Calculated properties

pyrite-type PdSb2, (110)-oriented surface, top layer Sb, then PdSb
functional: r²SCAN
work function: 4.63 eV

Na3AlH6 (P21/c), (10-1) surface, ending in H over H, H and Na3Al
functional: r²SCAN
computed gap at face: 3.54 eV

CdBeO2 (I-42d, tetragonal), (102)-oriented surface, top layer O, then Cd2Be2O2
functional: r²SCAN
outer atoms move out from slab middle (O): -0.09 Å

Zr3ON (R-3, rhombohedral), (0001)-oriented surface, top layer O, then 3 Zr
functional: r²SCAN
surface energy: 1.79 J/m²

PdSeO3 (C2/m, monoclinic), iron-on-palladium substitution (Fe(Pd))
functional: HSE06
transition level above valence band (+1/0): 0.25 eV
transition level below conduction band (+1/0): 1.95 eV

V3Sn (Cmcm, orthorhombic), (010)-oriented surface, top layer VSn, then 2 V
functional: r²SCAN
work function: 4.48 eV

hexagonal La2O3, nitrogen-yttrium pair (N(O)–Y(La))
functional: HSE06
remark: the host may rearrange around N_O–Y_La(+4); N_O(+4) may not be converged
binding energy (positive if they attract) (N_O(+4) + Y_La(0) → N_O–Y_La(+4)): 0.47 eV

Cu2Ga2Se3S (C2, monoclinic), (11-1)-oriented surface, top layer CuGaSeS, then Cu, from the bulk band edges
functional: r²SCAN
electron affinity: 4.39 eV

ScNi5 (P6/mmm, hexagonal), (10-10)-oriented surface, top layer ScNi, then Ni
functional: r²SCAN
work function: 3.77 eV

columbite-type MgV2O6, magnesium self-interstitial (Mg(i)), in the growth that favours it most
functional: r2SCAN with HSE06 band edges
remark: further charges may be stable
formation energy with Fermi level at valence band top (charge +2): -2.38 eV
formation energy with Fermi level at valence band top (charge +1): 0.07 eV

Rb6InP3S14 (C2/c, monoclinic), nitrogen-on-sulfur substitution (N(S)), site 8f at 0.13 0.39 0.24, in the growth that favours it most
functional: r2SCAN+rVV10 with HSE06 band edges
formation energy with Fermi level in mid gap: 2.06 eV

dolomite-type MgSn(BO3)2, neutral oxygen monovacancy (V(O)), O-rich
functional: r²SCAN
formation energy: 5.67 eV

CaLaAl3O7 (P2_1, monoclinic), (100)-oriented surface, top layer Ca, then a half-occupied layer of La and 2 O
functional: r²SCAN
filled surface states above valence top: 0.39 eV
tensile surface stress averaged over directions: -1.6 N/m

Cd5OS4 (I-4m2, tetragonal), sulfur-on-cadmium antisite (S(Cd)), site 4e at 0 0 0.22, in the growth that favours it most
functional: r2SCAN with HSE06 band edges
remark: further charges may be stable
formation energy with Fermi level at valence band top (charge +2): 1.25 eV

La2(SeO3)3 (Pnma, orthorhombic), interstitial lithium atom (Li(i)), in the growth that favours it most
functional: r2SCAN with HSE06 band edges
remark: further charges may be stable
formation energy with Fermi level at valence band top (charge +1): -2.13 eV

La3BO3N2 (Pnma, orthorhombic), nitrogen monovacancy (V(N)), site 4c at 0.24 0.25 0.3
functional: r2SCAN with HSE06 band edges
remark: further charges may be stable
transition level above valence band (+3/+2): 1.30 eV
transition level below conduction band (+3/+2): 0.85 eV
transition level above valence band (+2/+1): 1.43 eV
transition level below conduction band (+2/+1): 0.72 eV

Heusler-type Mn3Si, (111)-oriented surface, top layer Mn, then Mn and Si
functional: r²SCAN
work function: 3.85 eV

NaBa4Sb3O12 (Im-3m), (100) surface, ending in half a plane of Ba4O2 over O
functional: r²SCAN
filled surface states above valence top: 0.39 eV
tensile surface stress averaged over directions: 1.1 N/m

NdRh2B2C (I4/mmm), (101) surface, ending in half a plane of Nd over Rh
functional: r²SCAN
tensile surface stress averaged over directions: 1.7 N/m

AlB2-type YbB2, (0001)-oriented surface, top layer 2 B, then Yb and, on the other side, top layer Yb, then 2 B
functional: r²SCAN
mean surface energy: 2.77 J/m²
mean tensile surface stress averaged over directions: 1.8 N/m

sulvanite-type Cu3TaS4, tantalum monovacancy (V(Ta))
functional: r2SCAN with HSE06 band edges
remark: further charges may be stable
unpaired electrons (charge +1): 0.00
unpaired electrons (charge 0): 1
unpaired electrons (charge -1): 2
unpaired electrons (charge -2): 1
unpaired electrons (charge -3): 0.00

HIO3 (P2_12_12_1, orthorhombic), (001)-oriented surface, top layer O, then I
functional: r2SCAN+rVV10
outer atoms move out from slab middle (O): 0.21 Å

rhombohedral BaTiO3, neutral barium monovacancy (V(Ba)), Ba-rich
functional: r²SCAN
formation energy: 9.84 eV

BaCa2Mg9 (R-3m, rhombohedral), (0001)-oriented surface, top layer 3 Mg, then Ca
functional: r²SCAN
work function: 3.79 eV